Calculated properties

orthorhombic MgB2C2 in Cmce
functional: PBEsol
bulk elastic modulus: 161 GPa

tetragonal Ti2RuAu2 in I4/mmm
functional: r2SCAN
remark: the magnetic order is undecided
magnetization M: 0.00 μB/atom